Calculated properties

Crystal  Symmetry  Method  Mean atomic volume [Å³ per atom]
Cs3P2I9  P-3m1  r2SCAN+rVV10  40